Simulation summary

formula  system  method  remark  calculated energy gap E_g of the thin slab with its surface states prior to the reaction [eV]  slab valence band maximum (VBM) including surface states, relative to vacuum, before reaction [eV]  slab conduction band minimum (CBM) including surface states, relative to vacuum, before reaction [eV]  calculated HOMO–LUMO gap of the thin slab at the transition state, including surface states [eV]  calculated post-reaction thin-slab bandgap (products adsorbed, surface states included) [eV]
H-terminated Ge(111) (one H per surface Ge atom)  etch step (*Ge)3GeBr + HBr(g) → (*Ge)2GeBr2 + *GeH (HBr breaking the Ge-Ge back bond), 1.25 nm² slab model  HSE06-D3(BJ)//r2SCAN+rVV10  its k-points omit Γ, so the gap may be too wide  1.82  -5.16  -3.34  1.47  1.79